r2SCANh gives Sr4Sn3VO12 (space group No. 4) a crystal density of 6.17 g/cm3.

r²SCAN gives LiCaBi (space group F-43m) a crystal density of 4.51 g/cm3, a decomposition energy (negative if stable) of 104 meV/atom and a cohesive energy of 2.84 eV per atom.

r2SCAN+rVV10 predicts that TlVMo3S8 (space group No. 187) has a crystal density of 4.68 g/cm3, a decomposition energy (negative if stable) of 18 meV/atom and a cohesive energy of 4.80 eV per atom.

r2SCAN+rVV10 predicts that TlCr3O8 (space group No. 12) has a crystal density of 4.63 g/cm3, a decomposition energy (negative if stable) of -2 meV/atom and a cohesive energy of 4.93 eV per atom.

r²SCAN predicts that FeAsP (space group No. 10) has a crystal density of 6.49 g/cm3, a decomposition energy (negative if stable) of 62 meV/atom and a cohesive energy of 3.88 eV per atom.

r²SCAN predicts that Sr2NiCoN2 (space group P42/mnm) has a crystal density of 5.32 g/cm3, a cohesive energy of 4.36 eV per atom and a Fermi-level density of states of 0.255 per eV per atom.

r2SCAN+rVV10 predicts that PbGeO3 (space group R-3) has a crystal density of 7.25 g/cm3, a decomposition energy (negative if stable) of -16 meV/atom and a cohesive energy of 4.83 eV per atom. As measured, PbGeO3 (phase not stated) has a density of 6.54 g/cm³ (single crystal).

GGA-PBE predicts that tetragonal BiOBr has a crystal density of 6.87 g/cm3 and a cohesive energy of 3.47 eV per atom. In experiments on BiOBr (P4/nmm), the density is 8.082 g/cm³ (tetragonal, E0_1 type).

r2SCAN+rVV10 predicts that ordered Rb0.5Na0.5AuTe (space group No. 51) has a crystal density of 6.69 g/cm3 and a cohesive energy of 3.05 eV per atom.

r²SCAN gives L12 FePd3 (space group No. 221) a crystal density of 10.83 g/cm3, a cohesive energy of 4.40 eV per atom and a Fermi-level density of states of 0.457 per eV per atom.

r²SCAN predicts that Fe2(NH3)2S3 (space group No. 5) has a crystal density of 2.07 g/cm3, a decomposition energy (negative if stable) of 9 meV/atom and a cohesive energy of 3.64 eV per atom.

r²SCAN predicts that LaPtAl (space group No. 194) has a crystal density of 8.56 g/cm3, a decomposition energy (negative if stable) of 93 meV/atom, a cohesive energy of 5.43 eV per atom and a Fermi-level density of states of 0.77 per eV per atom.

r²SCAN predicts that monoclinic Cu2SnS3 has a crystal density of 4.74 g/cm3, a cohesive energy of 3.74 eV per atom and a Fermi-level density of states of 0.01 per eV per atom. When it is measured, the density is 4.708 g/cm³ (monoclinic, X-ray density).

GGA-PBE gives SrNiSi2 (space group Cmcm) a crystal density of 4.54 g/cm3, a decomposition energy (negative if stable) of -7 meV/atom, a cohesive energy of 4.38 eV per atom and a Fermi-level density of states of 0.49 per eV per atom.

r²SCAN gives ordered AgTe0.5S1.5 (space group No. 9) a crystal density of 5.14 g/cm3, a decomposition energy (negative if stable) of -15 meV/atom and a cohesive energy of 2.90 eV per atom.

r2SCAN+rVV10 gives AlGeSe (space group P-3m1) a crystal density of 4.09 g/cm3, a decomposition energy (negative if stable) of 11 meV/atom and a cohesive energy of 4.08 eV per atom.